Computed values

At the r²SCAN+rVV10 with HSE06 band edges level, a C interstitial in hexagonal boron nitride (remark: a lower state may be missing) shows a ZPL (e⁻ capture at q = 0) of 3.33 eV, a reorganization energy for electron capture by the q = 0 defect of 0.50 eV, a mean phonon energy E_ph for capture of an electron by the 0 charge state of 126 meV, a lower bound on the Huang–Rhys factor S for electron capture in charge state 0 of 4.0, a classical ΔE_b for nonradiative electron capture at charge 0 of 3.97 eV and an emission linewidth at 300 K for electron capture by the 0 charge state of 0.60 eV.
According to r²SCAN with HSE06 band edges, an Au interstitial in 4H-silicon carbide (P6_3mc, No. 186) (remark: a lower state may be missing; a charge may not be stable) has a ZPL position for hole capture by a center of charge 0 of 2.35 eV, an E_rel (h⁺ capture at q = 0) of 1.15 eV and a PL band width W(300 K) for hole capture by the 0 state of 0.63 eV.
According to r²SCAN with HSE06 band edges, a Se atom occupying a N lattice site in β-silicon nitride (Wyckoff position 2c, coordinated by 3 Si at an average distance of 1.73 Å) (remark: this method missed its lab check on levels) has a ZPL position for hole capture by a center of charge -1 of 3.70 eV, an E_rel (h⁺ capture at q = -1) of 1.12 eV, an average phonon energy for hole capture in charge state -1 of 72 meV, a lower-bound Huang-Rhys factor for capture of a hole by the defect with charge -1 of 15.5, a classical nonradiative hole-trapping barrier (defect charge -1 before capture) of 1.48 eV and a PL band width W(300 K) for hole capture by the -1 state of 0.71 eV.
According to DD-RSH-CAM, a F atom occupying an O lattice site in ordered Hf0.5Zr0.5O2 (P2_1, No. 4) (ordered alloy structure, 2a position with a local environment of 2 Zr, 1 Hf and 1 O, site–neighbour distances averaging 2.21 Å) (remark: a charge may not be stable; this method missed its lab check on levels) has a ZPL position for hole capture by a center of charge 0 of 5.93 eV, an E_rel (h⁺ capture at q = 0) of 0.99 eV, an average phonon energy for hole capture in charge state 0 of 71 meV, a lower-bound Huang-Rhys factor for capture of a hole by the defect with charge 0 of 14.0, a classical nonradiative hole-trapping barrier (defect charge 0 before capture) of 6.14 eV and a luminescence band maximum for radiative capture of a hole by the defect with charge 0 of 4.94 eV.
According to DD-RSH-CAM, Ag on In's site in InAl7N8 (Cm) (an ordered alloy) has a ZPL (e⁻ capture at q = -1) of 2.34 eV, a reorganization energy for electron capture by the q = -1 defect of 0.54 eV, a mean phonon energy E_ph for capture of an electron by the -1 charge state of 83 meV, a lower bound on the Huang–Rhys factor S for electron capture in charge state -1 of 6.5, a classical ΔE_b for nonradiative electron capture at charge -1 of 1.51 eV and a PL peak position for radiative electron capture by the -1 charge state of 1.80 eV.
According to DD-RSH-CAM, a Co interstitial in m-zirconia (remark: a lower state may be missing; this method missed its lab check on levels) has a ZPL position for hole capture by a center of charge +1 of 4.39 eV, an E_rel (h⁺ capture at q = +1) of 1.06 eV, an average phonon energy for hole capture in charge state +1 of 66 meV, a lower-bound Huang-Rhys factor for capture of a hole by the defect with charge +1 of 15.9, a classical nonradiative hole-trapping barrier (defect charge +1 before capture) of 2.63 eV and a luminescence band maximum for radiative capture of a hole by the defect with charge +1 of 3.33 eV.
According to hybrid DFT (HSE06), a Ta atom occupying a Ge lattice site in ordered Ge0.25Si0.75 (P-4m2, No. 115) (atomically ordered alloy) (remark: this method missed its lab check on levels) has a ZPL position for hole capture by a center of charge -1 of 0.66 eV, an E_rel (h⁺ capture at q = -1) of 0.05 eV, a luminescence band maximum for radiative capture of a hole by the defect with charge -1 of 0.61 eV and a PL band width W(300 K) for hole capture by the -1 state of 0.11 eV.
According to DD-RSH-CAM, Ru on Al's site in YAG (Y3Al5O12) (Ia-3d) (on the 16a site with 6 O neighbours at a mean 1.92 Å) has a ZPL (e⁻ capture at q = +1) of 4.12 eV, a reorganization energy for electron capture by the q = +1 defect of 1.06 eV, a mean phonon energy E_ph for capture of an electron by the +1 charge state of 87 meV, a lower bound on the Huang–Rhys factor S for electron capture in charge state +1 of 12.1, a classical ΔE_b for nonradiative electron capture at charge +1 of 2.23 eV and a PL peak position for radiative electron capture by the +1 charge state of 3.07 eV.
At the r²SCAN with HSE06 band edges level, a Pt interstitial in rutile (titanium dioxide) (remark: a lower state may be missing) shows a ZPL position for hole capture by a center of charge +2 of 2.10 eV, an E_rel (h⁺ capture at q = +2) of 1.14 eV, an average phonon energy for hole capture in charge state +2 of 56 meV, a lower-bound Huang-Rhys factor for capture of a hole by the defect with charge +2 of 20.2, a classical nonradiative hole-trapping barrier (defect charge +2 before capture) of 0.20 eV and a PL band width W(300 K) for hole capture by the +2 state of 0.67 eV.
According to hybrid DFT (HSE06), a Li atom occupying an In lattice site in indium gallium zinc oxide (ZnInGaO4) (R3m, No. 160) has a ZPL (e⁻ capture at q = -1) of 1.90 eV, a reorganization energy for electron capture by the q = -1 defect of 1.12 eV, a mean phonon energy E_ph for capture of an electron by the -1 charge state of 44 meV, a lower bound on the Huang–Rhys factor S for electron capture in charge state -1 of 25.5, a classical ΔE_b for nonradiative electron capture at charge -1 of 0.13 eV and a PL peak position for radiative electron capture by the -1 charge state of 0.77 eV.